First-principles data

RPBE on rescaled r²SCAN geometries predicts that a freestanding 1.01-nm-diameter nanowire oriented along the [110] direction of AlSc [No. 221] (modeled as a periodic Al₁₀Sc₁₀ cell of 20 atoms) has a max. site magnetic moment of 0.50 μB, a minimum local magnetic moment (negative if antiparallel to the largest) of -0.01 μB and a sum of local magnetic moments per 20-atom cell of 2.06 μB.